Computed values

Within r2SCAN meta-GGA, the N_O-Nb_Hf complex in m-HfO2 is found to have a transition level ε(0/3+) measured from the VBM of 0.57 eV, an acceptor ionization energy (−/0) of 3.69 eV and a transition level ε(2−/−) measured from the VBM of 4.13 eV.
Ca on Y's site next to a vacancy of O in cubic Y2O3 [Ia-3] was studied in PBE0 (remark: at or just beyond a band edge in HSE06), where its transition level ε(2−/−) measured from the VBM equals 6.10 eV and its transition level ε(2−/−) measured down from the CBM equals 0.28 eV.
F on O's site in Sr2PO3N [Pnma] (site 4c at 0.5 0.25 0.57, in the growth that favours it most) was studied in r2SCAN with HSE06 band edges, where its ΔHf (EF = E_VBM + Eg/2) equals 1.83 eV.
In3(PO4)2 [I-43d] was studied in r2SCAN meta-GGA, where its calculated minimum direct band gap equals 3.76 eV.
Within r2SCAN with HSE06 band edges, O on F's site in Ag3HfF7 [Cm] (site 4b at 0.36 0.19 0.86) is found to have a no. of unpaired electrons for defect charge +1 of 2, a no. of unpaired electrons for defect charge 0 of 1 and a no. of unpaired electrons for defect charge -1 of 0.00.
Within r2SCAN meta-GGA, a (11-20)-oriented surface of wurtzite BeTe [P63mc] (BeTe-terminated, with BeTe beneath, from the bulk band edges) is found to have an EA of 2.70 eV.
A (01-12)-oriented surface of Ru2Pt3 [R-3m] (Ru-terminated, with Pt beneath) was studied in r2SCAN meta-GGA, where its outward shift δz of outer Ru atoms with respect to mid-slab equals -0.24 angstrom.
A (01-12)-oriented surface of Sc8C3N [R-3m] (Sc4CN-terminated, with Sc4C2 beneath) was studied in r2SCAN meta-GGA, where its WF equals 2.89 eV.
Bromine diffusing interstitially in rutile SnO2 (charge state -1) was studied in HSE06 hybrid DFT (remark: In r2SCAN a form with the displaced host atom further from the guest, or the host further rearranged, lies up to 0.5 eV below the lowest compact form), where its barrier to migration in the [0 0 1] direction equals 0.15 eV.
N on Bi's site in DyNiBi [F-43m] was studied in r2SCAN with HSE06 band edges, where its no. of unpaired electrons for defect charge 0 equals 0.00, its no. of unpaired electrons for defect charge -1 equals 1 and its no. of unpaired electrons for defect charge -2 equals 0.00.
Within r2SCAN meta-GGA, the (11-1) surface of LuBiO3 [C2/c] (ending in O over BiO, from the bulk band edges) is found to have an EA of 3.70 eV.
Within r2SCAN+rVV10, a (010)-oriented surface of PdN2Se [Cmcm] (terminated by 2 N, with 2 N beneath) is found to have a WF of 5.23 eV.
The point defect In_Cd in Cu2CdSnTeSe3 [Cm] (under the most favorable growth conditions for the defect) was studied in r2SCAN+rVV10 with HSE06 band edges, where its ΔHf (EF = E_VBM + Eg/2) equals 0.19 eV.
Within r2SCAN meta-GGA, a (111)-oriented surface of L21 ScPt2In (terminated by a half-occupied layer of In, with Pt beneath) is found to have an outward shift δz of outer In atoms with respect to mid-slab of -0.12 angstrom.
The point defect Vac_O in La2As4O9 [P-1] (2i site at (0.15, 0.6, 0.64), under the growth conditions most favorable for the defect) was studied in r2SCAN with HSE06 band edges (remark: further charges may be stable), where its ΔHf (EF = E_VBM + Eg/2) equals 1.79 eV.
A (10-11)-oriented surface of Sc4Pd2CuGa [R-3m] (Sc-terminated, with Cu beneath and, on the other side, Pd-terminated, with Sc and Ga beneath) was studied in r2SCAN meta-GGA, where its average surface energy equals 1.60 J m⁻² and its average tensile surface stress (τ11 + τ22)/2 equals 1.0 N/m.
Within HSE06 hybrid DFT, the Ga_Zr-La_Zr complex in baddeleyite (ZrO2) (remark: the host may rearrange around Ga_Zr–La_Zr(0)) is found to have a pairing energy (Ga_Zr (q = 0) + La_Zr (q = 0) -> (Ga_Zr–La_Zr) (q = 0), positive means attraction) of 1.98 eV.
Within r2SCAN+rVV10, the (10-1) surface of Sb3AsTe6 [P21/m] (ending in Te over Sb) is found to have an outward shift δz of outer Te atoms with respect to mid-slab of -0.09 angstrom.
Within r2SCAN with HSE06 band edges, interstitial Se in HgRh2Se4 [Fd-3m] (in the growth that favours it most) (remark: further charges may be stable) is found to have a formation energy at the VBM for charge state 0 of 2.04 eV.
Within r2SCAN meta-GGA, the (110) surface of AgMn4O8 [I4/m] (ending in half a plane of Ag over O) is found to have a μ_loc (topmost Mn atoms) of 2.99 μ_B.
A (001)-oriented surface of Ca2MgRuO6 [P21/c] (terminated by 2 O, with MgRu beneath) was studied in r2SCAN meta-GGA, where its WF equals 5.40 eV.
A (10-11)-oriented surface of MAX-phase V2GeC (Ge-terminated, with V and C beneath) was studied in r2SCAN meta-GGA, where its WF equals 4.05 eV.
Within r2SCAN with HSE06 band edges, the point defect N_i in Hf2N2Se [P63/mmc] is found to have a transition level ε(−/+) measured from the VBM of 0.46 eV, a transition level ε(−/+) measured down from the CBM of 1.01 eV, a transition level ε(3−/−) measured from the VBM of 1.10 eV and a transition level ε(3−/−) measured down from the CBM of 0.37 eV.
Hf2GaC [P63/mmc] was studied in r2SCAN meta-GGA, where its V/N equals 16.2 Å³ per atom.
The (110) surface of Pt [Fm-3m] (ending in half a plane of Pt over Pt) was studied in r2SCAN meta-GGA, where its average surface stress (fxx + fyy)/2 (positive in tension) equals 4.0 N/m.
The point defect Vac_N in Li8N2Se [I41md] was studied in r2SCAN with HSE06 band edges, where its transition level ε(2+/3+) measured from the VBM equals 0.59 eV, its transition level ε(2+/3+) measured down from the CBM equals 2.41 eV, its transition level ε(+/2+) measured from the VBM equals 1.25 eV, its transition level ε(+/2+) measured down from the CBM equals 1.76 eV, its transition level ε(0/+) measured from the VBM equals 2.94 eV and its donor ionization energy (0/+) equals 0.06 eV.
Within HSE06 hybrid DFT, a (10-11)-oriented surface of Al2S3 [R-3c] (S-terminated, with Al, S and Al beneath, from the bulk band edges) is found to have a VBM depth below vacuum of 7.59 eV.
A (100)-oriented surface of Pr2USe5 [Pnma] (terminated by a half-occupied layer of Se, with U beneath) was studied in r2SCAN+rVV10 (remark: 4f moments left out), where its μ_loc (topmost U atoms) equals 2.00 μ_B.
The B_Si-H_i complex in sinoite (Si2N2O) was studied in PBE0, where its pairing energy (B_Si (q = 0) + H_i (q = +1) -> (B_Si–H_i) (q = +1), positive means attraction) equals 0.62 eV and its pairing energy (B_Si (q = -1) + H_i (q = +1) -> (B_Si–H_i) (q = 0), positive means attraction) equals 1.57 eV.
Within r2SCAN meta-GGA, a dilute Cu dopant in Nb3Al2C [P4132] (remark: it replaces Al; with a chemical potential of -0.69 eV for the replaced atom) is found to have a heat of solution ΔH_sol from the pure element of -0.22 eV.
Within r2SCAN with HSE06 band edges, the point defect Li_Ca in huntite CaMg3(CO3)4 (under the most favorable growth conditions for the defect) (remark: further charges may be stable) is found to have a formation energy at the VBM for charge state 0 of 1.19 eV and a formation energy at the VBM for charge state -1 of 2.96 eV.
Within r2SCAN meta-GGA, a random mixed crystal of CuGa0.375B0.625Se2 [I-42d] is found to have a V/N of 18.7 Å³ per atom.